Computed values

| Compound | Space group | experiment | Functional | Remark | net magnetic moment μ [Bohr magnetons per atom] |
|---|---|---|---|---|---|
| AlNbSe2I5 | C2/m | - | r2SCAN+rVV10 | - | 0.00 |
| Mn7C3 | Pnma | - | r2SCAN | - | 0.00 |
| BiZr | No. 194 | - | r2SCAN+rVV10 | - | 0.00 |
| ordered In$_{0.625}$Al$_{0.375}$BO$_3$ | No. 148 | - | r2SCAN | - | 0.00 |
| LaNiGa | Pnma | - | r2SCAN | - | 0.00 |
| Pt$_2$Sb$_3$Te | No. 6 | - | r2SCAN+rVV10 | - | 0.00 |
| Zn2GeTe4 | I-4 | - | r2SCAN+rVV10 | - | 0.00 |
| Ga4Sb3As | P3m1 | - | r2SCAN+rVV10 | - | 0.00 |
| IrSc$_3$S$_6$ | No. 43 | - | r2SCAN+rVV10 | - | 0.00 |
| SnNiYb | No. 62 | saturation moment per atom 0.13 μB (canted ferromagnetic moment) | r2SCAN | - | 0.00 |
| Nd15Bi2O4(AsO4)15 | P1 | - | r2SCAN | 4f moments left out | 0.00 |
| MgRu(SO4)2 | C2/m | - | HSEsol | - | 0.00 |
| Ga$_2$Mg$_5$O$_8$ | No. 71 | - | HSE06 | - | 0.00 |
| zincblende Ge$_{0.5}$Si$_{0.5}$ | No. 216 | - | r2SCAN+rVV10 | - | 0.00 |
| ZrHf$_2$CaN$_4$ | No. 194 | - | r2SCAN | - | 0.00 |
| FeVB$_6$ | No. 194 | - | r2SCAN | - | 0.00 |